formula  symmetry  system  functional  remark  result
AuNi4  R-3m  external pressure of 8 GPa  HSE06  doubtful: the cell isn't fully relaxed  density of states within about 0.2 eV of the Fermi level 0.445 states/eV per atom; spin polarisation near the Fermi level -52.66 %; largest spin moment on one atom 1.029 μB
Pt2YBa  P4/mmm  at the lattice parameters of CaYPt2  r²SCAN  -  density of states within about 0.2 eV of the Fermi level 0.365 states/eV per atom; mean Fermi velocity 6.854 10⁵ m/s; Drude plasma energy (mean over directions) 5.292 eV; Drude plasma energy (in the basal plane) 5.807 eV; Drude plasma energy (along c) 4.070 eV; resistivity times mean free path, ρλ (mean over directions) 14.38 10⁻¹⁶ Ω m²
ZnSi  P21/m  -  LDA  -  density of states within about 0.2 eV of the Fermi level 0.221 states/eV per atom
Fe2Ni3Co  P2/m  -  optB88-vdW  -  density of states within about 0.2 eV of the Fermi level 0.780 states/eV per atom; spin polarisation near the Fermi level -53.12 %; largest spin moment on one atom 2.534 μB
MoZrN  P4/nmm  external pressure of 16 GPa  revTPSS  -  density of states within about 0.2 eV of the Fermi level 0.405 states/eV per atom
PtRhGe  F-43m  -  PBEsol  -  density of states within about 0.2 eV of the Fermi level 0.355 states/eV per atom; mean Fermi velocity 8.204 10⁵ m/s; shear modulus (Hill average) 68.63 GPa; Young's modulus (Hill average) 185.7 GPa; elastic constant C11 344.8 GPa; elastic constant C12 143.4 GPa
copper germanide  I4/mmm  -  r²SCAN  -  density of states within about 0.2 eV of the Fermi level 0.248 states/eV per atom; mean Fermi velocity 8.898 10⁵ m/s; Drude plasma energy (mean over directions) 7.261 eV; Drude plasma energy (in the basal plane) 7.585 eV; Drude plasma energy (along c) 6.565 eV; resistivity times mean free path, ρλ (mean over directions) 9.118 10⁻¹⁶ Ω m²
ZrMo3Ga2C2  P3m1  -  LDA  -  density of states within about 0.2 eV of the Fermi level 0.471 states/eV per atom
Mg7In  P-6m2  -  SCAN  -  density of states within about 0.2 eV of the Fermi level 0.397 states/eV per atom
Ti2VGe2Si4  C222  -  revTPSS  -  density of states within about 0.2 eV of the Fermi level 0.340 states/eV per atom
Zn4LuMg2  I4/mmm  -  HSEsol+SOC  -  density of states within about 0.2 eV of the Fermi level 0.294 states/eV per atom
AlPd2La  P63/mmc  -  AM05  -  density of states within about 0.2 eV of the Fermi level 0.530 states/eV per atom
Nb6TiHf  Cmmm  -  PBEsol  -  density of states within about 0.2 eV of the Fermi level 1.623 states/eV per atom
AlHfSi  P-62m  -  PBEsol  -  density of states within about 0.2 eV of the Fermi level 0.619 states/eV per atom; shear modulus (Hill average) 38.25 GPa; Young's modulus (Hill average) 104.8 GPa; elastic constant C11 172.8 GPa; elastic constant C12 134.9 GPa; elastic constant C13 99.92 GPa
Zr2Si3C5  I-4m2  -  rev-vdW-DF2  -  density of states within about 0.2 eV of the Fermi level 0.107 states/eV per atom
Cd3MgO4  Pmmm  -  LDA  -  density of states within about 0.2 eV of the Fermi level 0.091 states/eV per atom
AlPdLi2  F-43m  at the lattice parameters of Li2AgAl  r²SCAN  -  density of states within about 0.2 eV of the Fermi level 0.377 states/eV per atom; mean Fermi velocity 8.581 10⁵ m/s; Drude plasma energy (mean over directions) 7.215 eV; resistivity times mean free path, ρλ (mean over directions) 8.848 10⁻¹⁶ Ω m²
Ir3NiSc4  I4/mmm  -  HSE06  -  density of states within about 0.2 eV of the Fermi level 0.317 states/eV per atom
SnAuBa  P-6m2  -  AM05  -  density of states within about 0.2 eV of the Fermi level 0.663 states/eV per atom; mean Fermi velocity 4.353 10⁵ m/s
2H-tantalum disulfide  -  +1.5% [11-20] uniaxial strain  HSE06+D3(BJ)  -  density of states within about 0.2 eV of the Fermi level 0.603 states/eV per atom; energy relative to the unstrained cell 2.336 meV/atom; uniaxial stress, positive in tension 2.849 GPa
PdF3  R-3c  +5.4% shear strain between [1-100] and [11-20]  HSE06  -  density of states within about 0.2 eV of the Fermi level 0.334 states/eV per atom
Al4WTi3  C2/m  -  LDA  -  density of states within about 0.2 eV of the Fermi level 0.719 states/eV per atom
PbP  R3m  -  rVV10  -  density of states within about 0.2 eV of the Fermi level 0.296 states/eV per atom; mean Fermi velocity 5.072 10⁵ m/s
ScSbTe  P4/nmm  at the lattice parameters of ScSbSe  WC  -  density of states within about 0.2 eV of the Fermi level 0.388 states/eV per atom